Calculated properties

## magnesium tetraboride (space group No. 62), tantalum-for-magnesium substitution (Ta$_{Mg}$), 1 in 8
DFT-PBEsol results
energy of substitution: 2.39 eV

## Heusler TiCo$_2$Al (space group No. 225), lead-for-aluminum substitution (Pb$_{Al}$), 1 in 8
DFT-PBEsol results
energy of substitution: 2.52 eV

## benitoite-type BaSi$_4$O$_9$, bromine-for-oxygen substitution (Br$_{O}$) (2-fold site), 1 in 18
DFT (r2SCAN) results
remark: doubtful: two programs disagree under PBEsol
energy of substitution: 7.32 eV

## ZrTaIr$_2$Si$_2$ (space group No. 11), niobium-for-tantalum substitution (Nb$_{Ta}$), 1 in 4
DFT-PBEsol results
energy of substitution: -0.18 eV